Si (space group Fd-3m), Al on Si's site at the Frank partial of interstitial type, Burgers vector 1/3⟨111⟩, line along ⟨110⟩, fault plane (111), core structure: 5/7 ring, with every atom fourfold, one defect per 15.4 Å of line
functional: HSE06 on r2SCAN geometries
remark: the same calculation in r2SCAN missed its lab check
binding energy to the dislocation (positive if they attract, Fermi level 0.19 eV above the valence band): 1.18 eV
binding energy to the dislocation (positive if they attract, Fermi level 0.8 eV above the valence band): 0.69 eV